LaLu3Pa4O16 (P-4m2), (112) surface by r²SCAN -> ionization energy 6.38 eV